First-principles data

Ti5CN4 [Immm] was studied in PET-OMat-S (machine-learned potential) (remark: without LO-TO splitting), where its highest zone-center phonon frequency equals 636 cm-1.
Zn₄CdS₄Se [#160] was studied in PET-MAD-S 1.6 (machine-learned potential) (remark: without LO-TO splitting), where its highest zone-center phonon frequency equals 341 cm-1.
BiSnSr₂P₂ [#99] was studied in DFT (r2SCAN) (remark: without LO-TO splitting), where its highest zone-center phonon frequency equals 345 cm-1.
Within PET-MAD-S 1.6 (machine-learned potential), WTiN [#156] (remark: without LO-TO splitting) is found to have a highest zone-center phonon frequency of 565 cm-1.
Within SevenNet-0 (machine-learned potential), ordered CoAs₀.₅Sb₀.₅ [#8] (remark: without LO-TO splitting) is found to have a highest zone-center phonon frequency of 273 cm-1.
Within DFT (PBE), ordered Mg₀.₅Zn₀.₅F₂ [#65] (remark: without LO-TO splitting) is found to have a highest zone-center phonon frequency of 488 cm-1.
Within DFT (PBE), Ga3Al2As2Sb3 [R3m] (remark: without LO-TO splitting) is found to have a highest zone-center phonon frequency of 340 cm-1.
Within DFT (PBEsol), WMoSi4 [Cmmm] (remark: without LO-TO splitting) is found to have a highest zone-center phonon frequency of 446 cm-1.
Within PET-OMat-S+D3(BJ) (machine-learned potential), Sn₃TiS₇Se [#8] (remark: without LO-TO splitting) is found to have a highest zone-center phonon frequency of 340 cm-1.
HfZrMo2C4 [C2/m] was studied in PET-MAD-S 1.6 (machine-learned potential) (remark: without LO-TO splitting), where its highest zone-center phonon frequency equals 669 cm-1.
Within SevenNet-l3i5 (machine-learned potential), NiZnGaBi [P3m1] (remark: without LO-TO splitting) is found to have a highest zone-center phonon frequency of 218 cm-1.
PdPtSi [#119] was studied in DFT (PBE) (remark: without LO-TO splitting), where its highest zone-center phonon frequency equals 313 cm-1.